DFT results

[HSE] MgInAlTe4 [I-4]: theoretical Eg (direct) = 2.38 eV, theoretical band gap with SOC = 1.90 eV, theoretical direct band gap with SOC = 2.08 eV
[r²SCAN] Sr2LaPt4Sn3 [P-4m2]: total DOS at the Fermi energy calculated with SOC = 0.45 per eV per atom
[r²SCAN] In2Ba5As [I4/mcm]: plasma frequency ωp = 1.88 eV, RMS Fermi velocity = 3.20 ×10⁵ m/s, ρ0λ product = 48.4 ×10⁻¹⁶ Ω m², minimum plasma frequency = 1.21 eV, maximum plasma frequency = 2.14 eV, product of resistivity and electron mean free path along the most favourable axis = 39.3 ×10⁻¹⁶ Ω m²
[r²SCAN] Ba2PdAu7 [P-4m2]: mean Ba Bader volume = 25.1 Å^3, mean Pd Bader volume = 20.5 Å^3, mean Au Bader volume = 23.6 Å^3
[r²SCAN] Ba2MnTiS6 [R-3m]: distance to the convex hull = 55 meV atom⁻¹, cohesion energy = 4.64 eV/atom, mass per unit volume = 4.22 g cm⁻³
[r²SCAN] In6ScCa5 [Immm]: ratio of absorption cross-section to particle volume for a small sphere suspended in water at wavelengths of 400 to 700 nm = 19 μm²/μm³, ratio of absorption cross-section to particle volume for a small sphere suspended in water at wavelengths of 700 to 1350 nm = 6.1 μm²/μm³
[r²SCAN+rVV10] ZnTe [R-3m]: mean net atomic charge of Zn from Bader analysis = 0.58 e, mean net atomic charge of Te from Bader analysis = -0.58 e
[r²SCAN] AgZn3Al2 [Pmc21]: electric field gradient (EFG) Vzz at silver nuclei = 1.99 ×10²¹ V/m², Ag-site field-gradient asymmetry parameter = 0.81
[r²SCAN+rVV10] C20H14OS [P21/m]: hole effective mass along b = 1.9 mₑ, hole effective mass mh* at 8° from the (100) normal = 5.9 mₑ, m* of holes at 8° from the c-axis = 8.3 mₑ
[r²SCAN] SrMgGaSn2 [I-4m2]: real permittivity ε′ at 633 nm = 2.2, imaginary dielectric function ε2(633 nm) = 24
[r²SCAN+rVV10 shifted to the HSE06 gap] Zn2GeBr6 [C2/c]: refractive index n (λ → ∞) = 2.06, electronic part of the relative permittivity (εel) = 4.23, real refractive index (589 nm) = 2.14, birefringence in the long-wavelength limit = 0.058, birefringence at 589 nm = 0.063, V-number = 16
[r²SCAN+U shifted to the HSE06 gap] Ta2CrO5N [P1]: real part of the refractive index at 589 nm with the electric field 33° off the b axis = 2.37, refractive index at 589 nm in a direction 33° from the a axis = 2.42, principal refractive index at 589 nm (axis inclined 15° to c) = 2.61